First-principles data

With transition-state theory on r2SCAN+rVV10 (no better than guessing on published processes), we obtain for the initial uptake of MoF6 with no inhibitor on θ-TaN(0001), with a full layer of NH in the places of the next N versus amorphous Si3N4 with 4.3 NH2 and 4.3 NH per nm² (precursor gas at 10 Pa) (remark: this method missed its lab check on sticking probabilities; first steps on ideal surfaces, not a film's selectivity; one patch of a glass that a learned potential made; the limits are for a further step that takes 1 s or no time; the slab has a lower form; this approach missed its lab check on selectivity; uptake on NH-covered TaN may be too high) a lower limit of log10 of the uptake rate on NH-covered TaN over that on Si3N4 (400 °C) of -1.9 and a upper limit of log10 of the uptake rate on NH-covered TaN over that on Si3N4 (400 °C) of 1.0.